Formula	System	Method	Remark	Result
amorphous SiO2 with 4.1 OH per nm²	reaction O-H* + AlMe3 → O-AlMe2* + CH4 (AlMe3 = trimethylaluminium) at a full inhibitor layer of acetic acid (bound by AcOH + OH* → C2H3O2* + H2O; 3.4 per nm²), less one molecule per cell,, 1.45 nm² cell, gas at 10 Pa	transition-state theory on optB88-vdW//r²SCAN+rVV10	not checked against measurements; one patch of a glass that a learned potential made; the slab has a lower form; with estimated vibrations	Arrhenius activation energy of the reaction from the adsorbed state (250 °C) 0.60 eV; log10 of the rate constant of the reaction from the adsorbed state in s⁻¹ (250 °C) 7.3; log10 of the reverse rate constant in s⁻¹ (250 °C) -6.2; Arrhenius activation energy of desorption of the gaseous product (250 °C) 0.08 eV; log10 of the rate constant of desorption of the gaseous product in s⁻¹ (250 °C) 12.1; log10 of the reaction probability per collision (250 °C) -0.7
InGaZnO4 (amorphous)	In atom (neighbours O at 2.14, 2.16, 2.31 and 2.43 Å; nearest metal Zn at 3.01 Å; 2.47 Å from the defect) with the most spin in its sphere at an O vacancy holding one H (charge 0; as H on metal; the missing O was bonded to 1 In, 1 Ga and 1 Zn; nearest metals Ga at 1.8 Å, Zn at 2.1 Å, In at 2.5 Å, Zn at 2.7 Å and Zn at 3.2 Å)	r²SCAN	a learned potential made the glass; it may ionize in a larger cell; this form is never the stable one in HSE06	net s spin on the atom (in its PAW sphere) 0.178 electrons; net p spin on the atom (in its PAW sphere) 0.056 electrons; net d spin on the atom (in its PAW sphere) 0.004 electrons